crystal & case & method & remark & log10 of the molecular desorption rate constant in s⁻¹ at 150 °C \\
\hline
clean (100) surface of TiN & Mo(CO)6 adsorbed on a full inhibitor layer of hexanethiol (bound by HexSH → C6H13S* + ½ H2; 5.6 per nm²), less one molecule per cell,, slab cell with a surface area of 1.78 nm² & transition-state theory on rev-vdW-DF2//r2SCAN+rVV10 & not checked against measurements; with estimated vibrations & 12.6 \\